First-principles data

| Compound | Method | Remark | Hirshfeld charge on the Rh in the product [e] |
|---|---|---|---|
| gas-phase oxidative addition of SiH2Cl2 to Rh(CH2CHCH2)(CO) to form Rh(CH2CHCH2)(SiH2Cl)Cl(CO) | ωB97X-D3(BJ) | an atom bridges the metal and another atom in the product | 0.27 |
| gas-phase oxidative addition of H2S to Rh(CH2CHCH2)(CO)2 to form RhH(CH2CHCH2)(SH)(CO)2 | ωB97X-D3(BJ) | a species has a lower, rearranged form; the path may end in a higher isomer of the product | 0.31 |